Simulation summary

Task: estimate the r2SCAN result for diffusion of the Al self-interstitial along the coincidence interface of IrAl(110) with O-terminated α-quartz SiO2(0001) (matched at 10:6 surface cells, rotated by 0°, SiO2 strained by 1.4% and -0.6%) (remark: this method missed its lab check; an idealized interface).
Answer: defect segregation energy with respect to bulk IrAl (negative = bound) -10.54 eV